Simulation summary

r²SCAN+rVV10 run on HgSn2ZnO4 (space group P4mm, #99) finished: D(E) averaged from about 0.2 eV below to about 0.2 eV above EF = 0.054 states/eV per atom
DFT (LDA) run on Sn2Se3Te (space group P-3m1), on the lattice of Pt2Se3Te (remark: doubtful) finished: D(E) averaged from about 0.4 eV below to about 0.4 eV above EF = 0.330 states/eV per atom
DFT-PBEsol run on GeHfO4 (space group P2_1/m, #11) (remark: doubtful) finished: mh* (harmonic average over directions) = 4.359 m_0
DFT-PBE run on TiCo2Hg (space group Fm-3m) finished: bulk modulus B = 171 GPa
DFT-PBE run on Na2Sn2O5 (space group P4/mmm, #123) finished: density ρ = 4.713 g/cc, average nearest-neighbor distance = 2.167 Å, lattice parameter a = 3.943 Å, cell length c = 8.236 Å, average of the 5 shortest interatomic distances from the Sn site = 2.023 Å
DFT-PBEsol run on Pb2SnTiS6 (space group Amm2, #38), P = 1 GPa (remark: doubtful) finished: mh* (harmonic average over directions) = 0.681 m_0
DFT (LDA) run on Ga6N3P2As (space group P3m1, #156), (0001) plane strained biaxially by +1.2% finished: D(E) averaged from about 0.4 eV below to about 0.4 eV above EF = 0.072 states/eV per atom
MS2 run on WSSe, two-dimensional (2D) nanosheet, under an in-plane biaxial strain of +0.75% (remark: doubtful) finished: electron affinity = 4.22 eV
SevenNet-l3i5 (machine-learned potential) run on Ge2Bi2Te5 (space group Cm, #8) finished: atomic volume = 33.7 Å^3/atom
SCAN run on TaVN2 (space group Amm2, #38) finished: D(E) averaged from about 0.2 eV below to about 0.2 eV above EF = 0.082 states/eV per atom
DFT-PBEsol run on TiCrC2 (space group R-3m), +0.8% biaxial strain in the (11-20) plane finished: atomic volume = 9.0 Å^3/atom
HSEsol run on brookite TiO2 (space group Pbca, #61) finished: calculated electronic band gap = 3.75 eV [observed: band gap 3.1 eV (brookite)]
HSE06@PBE run on ordered Ga0.5Al0.5As (space group P3m1, #156), ε_biax = +4.5% in the (0001) plane, all other strains zero finished: calculated minimum vertical band gap = 0.862 eV
DFT-r2SCAN run on ZrSnS4, two-dimensional (2D) nanosheet finished: ionization energy = 6.86 eV
PET-OMat-S (machine-learned potential) run on MoNb (space group P4/mmm, #123), keeping the MoNi lattice finished: lowest ω_opt(Γ) (< 0 if imaginary) = 234.3 1/cm
LDA (VWN) run on PtMoSe2Te2 (space group P3m1) finished: D(E) averaged from about 0.2 eV below to about 0.2 eV above EF = 0.521 states/eV per atom